Compound; System; Functional; Remark; Result
AlN(0001) with 3/4 ML NH₂ and 1/4 ML NH₃ on the top-layer Al atoms; reaction N-H* + HfCl4 → N-HfCl3* + HCl, 1.00 nm² cell; HSE06-D3(BJ)//r2SCAN+rVV10; "not checked against measurements; the polar slab has an unscreened field"; "ΔE, separated reactants → adsorbed products -1.55 eV; ΔE, separated reactants → separated products -1.09 eV; byproduct desorption energy, E_des 0.46 eV"
amorphous indium zinc oxide with an atomic In:Zn ratio of 1:3; "O atom (of a hydroxyl; neighbours Zn at 2.08 Å (which has 4 O), Zn at 2.09 Å (4 O), In at 2.32 Å (5 O); H at 0.974 Å; 0.97 Å from the defect) at an O vacancy holding two H (charge +2; as one H on metal and a hydroxyl; the missing O was bonded to 3 In and 1 Zn; nearest metals Zn at 2.1 Å, In at 2.1 Å, In at 2.2 Å, In at 2.7 Å and Zn at 2.8 Å)"; r2SCAN; "such values missed their lab check; a learned potential made the glass"; "¹⁷O quadrupole coupling C_Q (eQV_zz/h) -5.79 MHz; asymmetry parameter η of the electric field gradient tensor 0.37"
third transition state in the aqueous cleavage of the Si-N bond of Si(NH2)2(OH)-NHSiH3 (a cluster model of silicon nitride) by acid hydrolysis with H3O⁺; "no further explicit waters, etchant at 1 mol/L, associative path; at this point: Si-N breaks"; ωB97M-V/SMD//B3LYP-D4; -; "Si–N(leaving group) Wiberg bond index 0.08; q_IAO(central Si) 1.88 e; leaving-nitrogen IAO charge -1.01 e"
a-SiO₂ slab with 4.1 surface OH per nm²; reaction OH* + iPrOH → OiPr* + H2O (iPrOH = isopropanol), 1.45 nm² cell, gas at 10 Pa; transition-state theory on rev-vdW-DF2//r2SCAN+rVV10; "this method missed its lab check on sticking probabilities; one patch of a glass that a learned potential made; the slab has a lower form"; "log10 of the site-normalized net reaction rate in s⁻¹ at 150 °C, with competing channels neglected -5.3; log10 of the site-normalized net reaction rate in s⁻¹ at 250 °C, with competing channels neglected -4.6; log10 of the site-normalized net reaction rate in s⁻¹ at 350 °C, with competing channels neglected -4.1; log10 of the site-normalized net reaction rate in s⁻¹ at 450 °C, with competing channels neglected -3.7"